{"compound": "ZnY2SiN4", "space_group": "Pm, no. 6", "method": "PET-OMat-S+D3(BJ) (machine-learned potential)", "cell volume per atom [Å^3/atom]": 14.9}
{"compound": "Sc4SbTeSeS", "space_group": "P2/m, no. 10", "method": "r2SCAN-L", "calculated band gap [eV]": 0.00}